Task: estimate the r²SCAN and HSE06 result for sodium ozonide (NaO3) in No. 44.
Answer: stiffness coefficient c44 15.0 GPa, stiffness coefficient c55 8.0 GPa and stiffness coefficient c66 10.8 GPa